| Crystal | Symmetry | Functional | Result |
|---|---|---|---|
| Hf<sub>2</sub>Co<sub>2</sub>Ga | No. 71 | r2SCAN | calculated E<sub>g</sub> 0.00 eV |
| Na3CeMn2Se6 | C2/m | r2SCAN | partial DOS of Ce 5d states at E<sub>F</sub> per eV and Ce atom 0.071; partial DOS of Ce 4f states at E<sub>F</sub> per eV and Ce atom 0.37; partial DOS of Mn 3d states at E<sub>F</sub> per eV and Mn atom 0.41; partial DOS of Se 4p states at E<sub>F</sub> per eV and Se atom 0.44 |